Crystal & Symmetry & System & Theory & Remark & Maximum zone-center phonon frequency (no LO-TO splitting) [cm^-1] \\
\hline
Mo$_5$Ti$_2$ & No. 166 & - & EAM (force field) & without LO-TO splitting & 293 \\
Nb$_2$Ni & No. 129 & - & SevenNet-l3i5 (machine-learned potential) & without LO-TO splitting & 244 \\
C18H8B2N4O4 & P-1 & at 3 GPa & CHGNet 0.3.0+D3(BJ) (machine-learned potential) & doubtful: the cell isn't fully relaxed; without LO-TO splitting & 3240 \\
SSc$_3$Zn & No. 63 & - & MACE-MPA-0 (machine-learned potential) & without LO-TO splitting & 350 \\
GeOTi$_3$ & No. 63 & - & SevenNet-l3i5 (machine-learned potential) & without LO-TO splitting & 437 \\
Co$_2$Ir$_3$W & No. 12 & - & MACE-MPA-0 (machine-learned potential) & without LO-TO splitting & 182 \\
CuIrNb$_2$Ti$_2$ & No. 123 & - & hybrid DFT (HSE06) & without LO-TO splitting & 336 \\
NaAg2AlCl6 & No. 225 & - & PET-MAD-S 1.6 (machine-learned potential) & without LO-TO splitting & 381 \\
AlIn$_6$Sb$_7$ & No. 146 & - & DFT (PBEsol) & without LO-TO splitting & 288 \\
CuCo3 & P-6m2 & - & MACE-MPA-0 (machine-learned potential) & without LO-TO splitting & 245 \\
BeHg3S2Te2 & R3m & - & SG4 & without LO-TO splitting & 581 \\
S$_2$SeY$_4$ & No. 166 & - & DFT-LDA & without LO-TO splitting & 323 \\